Computed values

a free-standing (101) film of 8 cation layers cut from monoclinic (P21/c) ZrO2, with 2 H2O taken up on each face per 42 Å² cell; PBEsol on r2SCAN+rVV10 geometries (remark: not checked against measurements); E − E<sub>ref</sub> (ref.: bulk monoclinic P21/c with isolated H<sub>2</sub>O at 0 K) 90.1 meV per cation